DFT results

[HSE] C occupying a lattice site of Si with additional H near the interface between a film of Si4O5N2 and its Si(001) substrate, depth in Si = 3.5 Å, relative to interface 1 (remark: one site in one model; this method missed its lab check): energy of the +1/0 charge transition level above the valence-band maximum of silicon = 0.24 eV, energy of the 0/-1 charge transition level above the valence-band maximum of silicon = 1.09 eV
[HISS] B occupying a lattice site of Si with additional H near the interface between a film of SiO2 and its Si(001) substrate, depth in Si = 7.8 Å, relative to interface 1 (remark: one site in one model; one charge is only metastable; the passivant doesn't stay bonded at the defect; the same calculation in HSE06 missed its lab check): energy of the -1/-2 charge transition level above the valence-band maximum of silicon = 1.85 eV